Crystal, Symmetry, Method, Result
ThPbBa2O6, P2_1/c, r2SCAN, b-axis hole effective mass 0.76 m_e; hole mass along the a-axis 1.0 m_e; effective hole mass along the ab-plane normal 2.8 m_e
C16H8F4N2S2, P2_1/c, r2SCAN+rVV10, hole effective mass m_h* at 4° from [100] 3.8 m_e; b-axis hole effective mass 3.9 m_e; m* of holes at 4° from the normal to (001) 24 m_e
UCrSe4, P2/m, r2SCAN+rVV10, [10−1] hole mass 1.8 m_e; b-axis hole effective mass 3.1 m_e; [101] hole mass 16 m_e
PuRbBr6, C2/m, r2SCAN+rVV10, b-axis hole effective mass 1.1 m_e; hole effective mass m_h* at 18° from [100] 1.1 m_e; m* of holes at 18° from the normal to (001) 1.7 m_e
ordered RbI0.75Br0.25, Cmmm, r2SCAN+rVV10, hole eff. mass (c direction) 1.9 m_e; b-axis hole effective mass 7.2 m_e; hole mass along the a-axis 8.5 m_e
Ba4SbAsI2, P2/m, r2SCAN+rVV10, b-axis hole effective mass 0.61 m_e; [101] hole mass 2.6 m_e
Cu6OF11, P1, r2SCAN, hole effective mass m_h* at 18° from [100] 3.9 m_e; m* of holes at 19° from the normal to (001) 5.8 m_e; hole mass 4° off the (010) normal 38 m_e
RhY6O12, R-3, r2SCAN, hole effective mass in the ab plane 6.8 m_e; hole eff. mass (c direction) 14 m_e
Rb2LaCeS4, P2/m, r2SCAN+rVV10, b-axis hole effective mass 24 m_e
NbMg2N3, Cmc2_1, r2SCAN, hole eff. mass (c direction) 0.92 m_e; b-axis hole effective mass 3.7 m_e; hole mass along the a-axis 4.9 m_e
MnCd2KBr8, P-1, r2SCAN+U+rVV10, hole effective mass m_h* at 23° to the [1−1−1] axis 0.79 m_e; hole effective mass m_h* at 13° to the [1−11] axis 4.4 m_e; hole effective mass m_h* at 6° to the [110] axis 7.1 m_e
BeSe, P4/nmm, r2SCAN+rVV10, hole effective mass in the ab plane 0.51 m_e; hole eff. mass (c direction) 1.7 m_e